DFT results

Crystal & Symmetry & System & Functional & Remark & Result \\
\hline
WGeSi & Cm & Bi substituting for Si (BiSi) (next to 5 Ge and 5 W), 1 in 12 & r2SCAN+rVV10 & - & electronic density of states near the Fermi level (within about 0.4 eV) 0.179 states/eV per atom \\
Sn$_2$GeSiO$_8$ & P2 & neutral Sn-on-Ge antisite (SnGe), 48-atom cell, from the pure elements & PET-OMat-S (machine-learned potential) & - & defect formation enthalpy ΔH$_f$ 0.53 eV \\
RhPb2 & I4/mcm & (101) surface, 6.6 Å film & DFT (PBEsol) & - & avg. NN distance r$_{NN}$ 2.750 Å; film thickness measured between the outermost atomic centers 5.008 Å; min. internuclear distance 2.686 Å \\
Fe$_9$CoPt$_2$ & P2/m & Mn substituting for Fe (MnFe) (site 4 of 6), 5.56% Mn & DFT (PBEsol) & - & cell parameter a 5.028 Å; b-axis length 4.059 Å; lattice parameter c 7.120 Å; average distance from the dopant site to its 14 nearest neighbors 2.707 Å; volumetric strain based on volume per atom 0.380 % \\
GaAl$_4$As$_5$ & Imm2 & (100) slab, 6.1 Å film & HSE06@PBE & - & VBM depth below vacuum 5.71 eV \\
Sn$_5$S$_3$Se$_7$ & Cm & free-standing 2D crystal, 2 layers & PBE+D3(BJ) & - & avg. NN distance r$_{NN}$ 2.658 Å; thickness between the outermost atoms 9.370 Å; average interlayer spacing 5.992 Å \\
Fe$_2$CoPd & P4/mmm & (110) slab, 3.8 Å film & DFT (PBE) & doubtful: it includes the strain energy of another functional's geometry & surface energy 1.92 J m-2 \\
Ge$_5$C$_3$ & Pmm2 & P substituting for C (PC) (site 2 of 2), 16.7% P & DFT (PBE) & - & electronic density of states near the Fermi level (within about 0.4 eV) 0.169 states/eV per atom \\